Calculated properties

At the DFT-PBEsol level, the band of the bend of SiH bonded to Ge and two Si (2 modes per cell) at the reacting site after the step AsH3(g) → AsH2* + H* (at two bonded surface atoms (bare Ge and bare Ge)) on H-terminated Si(110) (apart from the reaction site) (computational cell 1.3 nm² in area) (remark: not checked against measurements; the product may have lower forms) shows an infrared band strength per cell for out-of-plane polarisation of 1.0 km/mol.
At the LAK on r²SCAN geometries level, a Zn atom (bonded to 4 O; to 5 O without the defect; 2.99 Å from the defect) at an O vacancy holding one H (charge +1; as H on metal; the missing O was bonded to 2 In and 2 Zn; nearest metals Zn at 2.0 Å, In at 2.3 Å, In at 2.3 Å, Zn at 3.0 Å and Zn at 3.1 Å) in a-In–Ga–Zn–O with cation ratio In:Ga:Zn = 2:1:3 (remark: such values missed their lab check; a learned potential made the glass) shows a QCC C_Q for Zn-67 of -16.8 MHz.